Computed values

DFT (PBEsol) gives the (11-20) surface of NaGdSe2 (R-3m) (6.2 Å film) a mean nearest-neighbour distance of 2.804 Å, a separation of the film's two opposite outermost atomic planes of 4.200 Å and a minimum atomic pair distance r_min of 2.730 Å.
DFT (r2SCAN) predicts that a (110)-oriented LuAg₄ surface (I4/m) (9.4 Å film) has a mean nearest-neighbour distance of 2.893 Å, a separation of the film's two opposite outermost atomic planes of 8.391 Å and a minimum atomic pair distance r_min of 2.876 Å.
DFT (r2SCAN) gives the (001) surface of Sc2ZrN3 (Immm) (19.1 Å film) a mean nearest-neighbour distance of 2.205 Å, a separation of the film's two opposite outermost atomic planes of 17.36 Å and a minimum atomic pair distance r_min of 2.120 Å.
DFT (PBEsol) gives a (110)-oriented Ag₂HgGeS₂Te₂ surface (Fmm2) (15.0 Å film) a mean nearest-neighbour distance of 2.450 Å, a separation of the film's two opposite outermost atomic planes of 15.31 Å and a minimum atomic pair distance r_min of 2.237 Å.
DFT (r2SCAN) gives the (100) surface of Pb2CdS3 (Immm) (4.0 Å film) a mean nearest-neighbour distance of 2.569 Å, a separation of the film's two opposite outermost atomic planes of 2.605 Å and a minimum atomic pair distance r_min of 2.449 Å.
hybrid DFT (HSE06) predicts that ordered In₀.₂₅Ga₀.₇₅As (Amm2) has a mean nearest-neighbour distance of 2.479 Å, a lattice parameter along the a axis of 4.091 Å, a b lattice parameter of 9.916 Å, a lattice parameter c of 10.12 Å, an average bond length from In to its 4 closest atoms of 2.604 Å and an average bond length from Ga to its 4 closest atoms of 2.485 Å.
DFT (PBEsol) predicts that a (10-10) film of MgRh2 (about 13 Å thick, with Al for the outermost Mg) has a mean nearest-neighbour distance of 2.596 Å, an out-of-plane distance between the outermost atoms of 11.92 Å and a nearest-neighbour separation between a substitutional atom and the host film of 2.632 Å.
DFT (r2SCAN) gives a (110)-oriented Heusler ScNi₂Ga surface (10.5 Å film) a mean nearest-neighbour distance of 2.519 Å, a separation of the film's two opposite outermost atomic planes of 8.780 Å and a minimum atomic pair distance r_min of 2.447 Å.
DFT (PBEsol) predicts that the (110) surface of Ti4MnCo5 (P4/mmm) (6.2 Å film) has a mean nearest-neighbour distance of 2.433 Å, a separation of the film's two opposite outermost atomic planes of 4.300 Å and a minimum atomic pair distance r_min of 2.335 Å.
DFT (r2SCAN) gives the (110) surface of MgNi2Al (P4/mmm) (6.1 Å film) a mean nearest-neighbour distance of 2.449 Å, a separation of the film's two opposite outermost atomic planes of 4.528 Å and a minimum atomic pair distance r_min of 2.310 Å.
DFT (r2SCAN) predicts that a (110)-oriented LaCu₂F₆ surface (C2/m) (14.7 Å film) has a mean nearest-neighbour distance of 2.028 Å, a separation of the film's two opposite outermost atomic planes of 13.67 Å and a minimum atomic pair distance r_min of 1.917 Å.
DFT (r2SCAN) predicts that the (101) surface of Ba2CaCu2ZnO6 (P4/mmm) (3.7 Å film) has a mean nearest-neighbour distance of 2.003 Å, a separation of the film's two opposite outermost atomic planes of 2.658 Å and a minimum atomic pair distance r_min of 1.737 Å.
DFT (r2SCAN) gives a (110)-oriented TaRh₅Ga₄ surface (P4/mmm) (6.2 Å film) a mean nearest-neighbour distance of 2.563 Å, a separation of the film's two opposite outermost atomic planes of 4.538 Å and a minimum atomic pair distance r_min of 2.513 Å.
DFT (r2SCAN) predicts that the (100) surface of IrSi (P21/c) (16.8 Å film) has a mean nearest-neighbour distance of 2.402 Å, a separation of the film's two opposite outermost atomic planes of 14.99 Å and a minimum atomic pair distance r_min of 2.396 Å.
DFT (r2SCAN) gives a (110)-oriented Zr₂MoRh surface (Fm3̄m) (6.9 Å film) a mean nearest-neighbour distance of 2.791 Å, a separation of the film's two opposite outermost atomic planes of 4.618 Å and a minimum atomic pair distance r_min of 2.714 Å.
HSE06+D3 predicts that an isolated sheet of ordered In₀.₅Ga₀.₅Se (Pmm2) (2 layers) has a mean nearest-neighbour distance of 2.512 Å, an out-of-plane distance between the outermost atoms of 13.69 Å and an average layer-to-layer distance of 8.445 Å.
DFT (r2SCAN) gives a (100)-oriented Y₅Bi₄Te surface (I4/m) (9.8 Å film) a mean nearest-neighbour distance of 3.058 Å, a separation of the film's two opposite outermost atomic planes of 9.367 Å and a minimum atomic pair distance r_min of 2.977 Å.
DFT (r2SCAN) predicts that a (100)-oriented rutile-type ruthenium dioxide surface (6.7 Å film) has a mean nearest-neighbour distance of 1.911 Å, a separation of the film's two opposite outermost atomic planes of 6.376 Å and a minimum atomic pair distance r_min of 1.895 Å.
DFT (r2SCAN) gives a (010)-oriented ruthenium monoboride surface (Immm) (7.4 Å film) a mean nearest-neighbour distance of 1.935 Å, a separation of the film's two opposite outermost atomic planes of 6.480 Å and a minimum atomic pair distance r_min of 1.720 Å.
DFT (r2SCAN) gives the (11-20) surface of Hf4GaSnN2 (P-6m2) (8.0 Å film) a mean nearest-neighbour distance of 2.329 Å, a separation of the film's two opposite outermost atomic planes of 6.838 Å and a minimum atomic pair distance r_min of 2.082 Å.
DFT (r2SCAN) predicts that a (100)-oriented Ag₂CdSiS₄ surface (I4̄2m) (8.3 Å film) has a mean nearest-neighbour distance of 2.245 Å, a separation of the film's two opposite outermost atomic planes of 8.589 Å and a minimum atomic pair distance r_min of 2.087 Å.
DFT (r2SCAN) predicts that the (100) surface of TiIn2 (Cmmm) (8.5 Å film) has a mean nearest-neighbour distance of 2.936 Å, a separation of the film's two opposite outermost atomic planes of 7.921 Å and a minimum atomic pair distance r_min of 2.833 Å.
DFT (r2SCAN) gives a (110)-oriented VMnFeAl surface (F4̄3m) (6.0 Å film) (remark: doubtful) a mean nearest-neighbour distance of 2.459 Å, a separation of the film's two opposite outermost atomic planes of 4.545 Å and a minimum atomic pair distance r_min of 2.425 Å.
DFT (PBEsol) gives the (111) surface of Y2FeGa6 (Fm-3m) (14.8 Å film) a mean nearest-neighbour distance of 2.538 Å, a separation of the film's two opposite outermost atomic planes of 12.91 Å and a minimum atomic pair distance r_min of 2.393 Å.
DFT (PBEsol) predicts that a film, in (101) orientation, of Fe₃Pt₂Pd (about 10 Å thick ({301} on the underlying tetragonal axes), with Mn for the outermost Pt) has a mean nearest-neighbour distance of 2.554 Å, an out-of-plane distance between the outermost atoms of 9.357 Å and a nearest-neighbour separation between a substitutional atom and the host film of 2.526 Å.
DFT (PBEsol) predicts that a film, in (112̄0) orientation, of LaScNi₂Si₂ (about 8 Å thick (on the ordered crystal's own axes), with Y for the outermost La) has a mean nearest-neighbour distance of 2.483 Å, an out-of-plane distance between the outermost atoms of 6.374 Å and a nearest-neighbour separation between a substitutional atom and the host film of 2.896 Å.
hybrid DFT (HSE06) predicts that a (001)-oriented pyroxene CaZnGe₂O₆ surface (7.9 Å film) has a mean nearest-neighbour distance of 1.814 Å, a separation of the film's two opposite outermost atomic planes of 6.721 Å and a minimum atomic pair distance r_min of 1.696 Å.
HSE06+D3 predicts that an isolated sheet of PbZnTe₂ (P3m1) (1 layer) has a mean nearest-neighbour distance of 2.777 Å, an out-of-plane distance between the outermost atoms of 5.187 Å and a lattice parameter along the a axis of 4.339 Å.
DFT (r2SCAN) predicts that the (001) surface of Sc5ZrRu6 (Immm) (13.5 Å film) has a mean nearest-neighbour distance of 2.727 Å, a separation of the film's two opposite outermost atomic planes of 11.30 Å and a minimum atomic pair distance r_min of 2.702 Å.
DFT (r2SCAN) predicts that the (111) surface of Fr2NbBr6 (Fm-3m) (12.4 Å film) has a mean nearest-neighbour distance of 2.864 Å, a separation of the film's two opposite outermost atomic planes of 9.348 Å and a minimum atomic pair distance r_min of 2.577 Å.
DFT (r2SCAN) predicts that a (110)-oriented Sc₂PdAg surface (Fm3̄m) (9.4 Å film) has a mean nearest-neighbour distance of 2.758 Å, a separation of the film's two opposite outermost atomic planes of 7.144 Å and a minimum atomic pair distance r_min of 2.675 Å.
DFT (r2SCAN) gives a (001)-oriented Ta₃W₄ surface (I4/mmm) (11.3 Å film) a mean nearest-neighbour distance of 2.740 Å, a separation of the film's two opposite outermost atomic planes of 9.415 Å and a minimum atomic pair distance r_min of 2.715 Å.